Calculated properties

| formula | space group | case | theory | remark | surface energy [J/m^2] |
|---|---|---|---|---|---|
| Ni₃Fe | Pmmn, #59 | (100) slab, d_slab = 8.0 Å | EAM (force field) | - | 1.57 |
| TaNbC₂ | P4/mmm, #123 | (110) slab, d_slab = 8.9 Å | GGA-PBEsol | doubtful: it includes the strain energy of another functional's geometry | 1.70 |
| Nb₃Te₄ | P6₃/m, #176 | (0001) slab, d_slab = 7.3 Å | PET-OMAD-S (machine-learned potential) | - | 0.88 |
| δ-TiH₂ | - | (110) slab, d_slab = 4.7 Å | GGA-PBEsol | doubtful: it includes the strain energy of another functional's geometry | 1.85 |